Q: What does PBE0@PBE give for MgCdSn$_2$O$_4$ (#99)?
A: The theoretical minimum vertical band gap is 2.602 eV.